## WMoO6 (space group P21/m)
GGA-PBE results
hole mass (harmonic mean over directions): 1.739 m_e

## Zn2SSe (space group P-4m2), +1.5% biaxial strain in the (001) plane
GGA-PBEsol results
hole mass (harmonic mean over directions): 0.264 m_e

## ordered Mg0.6Cd0.2Hg0.2S0.2Se0.8 (space group #6), -1.2% biaxial strain parallel to (001)
GGA-PBEsol results
hole mass (harmonic mean over directions): 0.272 m_e
energy relative to the unstrained cell: 2.151 meV/atom
mean in-plane stress, positive in tension: -1.043 GPa

## ordered In0.5Ga0.25Al0.25P (space group #115)
GGA-PBEsol results
hole mass (harmonic mean over directions): 0.207 m_e

## LaBiAl2O6 (space group R32)
GGA-PBEsol results
hole mass (harmonic mean over directions): 1.638 m_e

## W2Mo2S7Se, sheet
GGA-PBEsol results
remark: doubtful
hole mass (harmonic mean over directions): 0.489 m_e

## Pb3S2Se (space group #139), +1.6% biaxial strain parallel to (001)
WC results
hole mass (harmonic mean over directions): 0.149 m_e

## ordered SrHf0.5Zr0.5O3 (space group #38)
GGA-PBE results
remark: doubtful
hole mass (harmonic mean over directions): 1.377 m_e

## HfSeO5 (space group #62)
WC results
remark: doubtful
hole mass (harmonic mean over directions): 1.775 m_e

## Ga2B3N3P2 (space group #8), 5 GPa
GGA-PBE results
hole mass (harmonic mean over directions): 0.372 m_e

## ordered Si2.5Ge0.5N4 (space group #9), -2.4% [100] uniaxial strain
revPBE+D3(BJ) results
remark: doubtful
hole mass (harmonic mean over directions): 1.487 m_e

## ordered W0.5Mo0.5Te2 (space group #187)
DFT-LDA results
remark: doubtful
hole mass (harmonic mean over directions): 1.454 m_e

## Zn3InScO6 (space group #160)
DFT-LDA results
hole mass (harmonic mean over directions): 1.341 m_e

## W2MoS6 (space group #8), +2.4% biaxial strain parallel to (001)
GFN1-xTB (tight binding) results
hole mass (harmonic mean over directions): 0.755 m_e
energy relative to the unstrained cell: 7.704 meV/atom
mean in-plane stress, positive in tension: 2.802 GPa

## ordered AlP0.5As0.5 (space group #160)
r2SCAN meta-GGA results
hole mass (harmonic mean over directions): 0.307 m_e

## LiLa4CuO8 (space group #65)
DFT-LDA results
hole mass (harmonic mean over directions): 1.679 m_e

## YTeI, isolated sheet
WC+SOC results
hole mass (harmonic mean over directions): 0.426 m_e

## AlBN2 (space group P-3m1)
revPBE+D3(BJ) results
remark: doubtful: it relaxed to a cell whose proportions differ from the given one's by over 8%
hole mass (harmonic mean over directions): 2.433 m_e

## Si2N2O (space group #36), under uniaxial strain of +2% in the [100] direction, other dimensions fixed
BLYP+D3 results
hole mass (harmonic mean over directions): 1.832 m_e

## ordered MgGe0.5Si0.5O3 (space group #146), -2.4% biaxial strain parallel to (0001)
GGA-PBEsol results
hole mass (harmonic mean over directions): 1.671 m_e
energy relative to the unstrained cell: 17.91 meV/atom
mean in-plane stress, positive in tension: -12.85 GPa

## NaLaHfSnO6 (space group #82), -0.8% [110] uniaxial strain
GGA-PBEsol results
hole mass (harmonic mean over directions): 1.728 m_e
energy relative to the unstrained cell: 0.705 meV/atom
uniaxial stress, positive in tension: -1.972 GPa

## ordered Sn0.6Si0.4 (space group #8)
LAK results
hole mass (harmonic mean over directions): 0.110 m_e

## Pb2HfSnO6 (space group #225), 4.5 GPa
GGA-PBE results
remark: doubtful
hole mass (harmonic mean over directions): 0.806 m_e

## rhombohedral NaNbO3 (space group #161), under uniaxial strain of +1.5% in the [0001] direction, other dimensions fixed
optB86b-vdW results
remark: doubtful
hole mass (harmonic mean over directions): 2.729 m_e

## ordered AlP0.2As0.4Sb0.4 (space group #8)
r2SCAN meta-GGA results
hole mass (harmonic mean over directions): 0.346 m_e

## GeSc2Se2Te2 (space group #119)
r2SCAN meta-GGA results
hole mass (harmonic mean over directions): 0.407 m_e

## CdF2 (space group #136), -1.2% biaxial strain parallel to (001)
GGA-PBE results
remark: doubtful
hole mass (harmonic mean over directions): 1.536 m_e

## PbSnHfZrO6 (space group F-43m), on the lattice of PbSnHfTiO6
GGA-PBEsol results
hole mass (harmonic mean over directions): 0.374 m_e

## ScGa2BN4 (space group P3m1)
GGA-PBE results
hole mass (harmonic mean over directions): 0.789 m_e

## LiBaGaP2 (space group #119), +1% [001] uniaxial strain
GLLB-SC results
hole mass (harmonic mean over directions): 0.351 m_e

## gamma-GaSe (space group R3m), +2% biaxial strain in the (0001) plane, other dimensions held
PBE+D3 results
hole mass (harmonic mean over directions): 0.157 m_e
energy relative to the unstrained cell: 6.653 meV/atom
mean in-plane stress, positive in tension: 2.093 GPa
measured: GaSe (phase not stated): hole mass 0.5 m_e (density-of-states, approximate value, p-type, Hall constant)

## B2NP (space group #187), 3 GPa
r2SCAN+rVV10 results
hole mass (harmonic mean over directions): 0.110 m_e